Simulation summary

Compound & Space group & Case & Method & Magnetic moment per atom [μ_B/atom] & lab value \\
\hline
monoclinic Co1 Fe1 Mn1 Ni1 & P2/m & on the lattice of FeCoPtNi & DFT (LDA) & 1.51 & unstrained Co1 Fe1 Mn1 Ni1 (fcc, Fm-3m): saturation moment per atom = 0.19 μB (as-cast, not at 0 K) \\